When gaseous GeCl3(OSiMe3)⁻ (doublet, anion of: trichloro(trimethylsiloxy)germane) is calculated with ωB97X-D3(BJ), the largest Cl-Ge-O angle is 102 degrees. We ran ωB97X-D3(BJ) on gaseous GeCl3(OiPr) (name: trichloro(isopropoxy)germane) and found that its largest Cl-Ge-O angle is 111 degrees. When gaseous GeCl3(OH)⁺ (doublet, cation of: trichloro(hydroxy)germane) is calculated with ωB97X-D3(BJ), the largest Cl-Ge-O angle is 121 degrees. We ran ωB97X-D3(BJ) on gaseous GeCl3(OPh) (name: trichloro(phenoxy)germane) and found that its largest Cl-Ge-O angle is 111 degrees.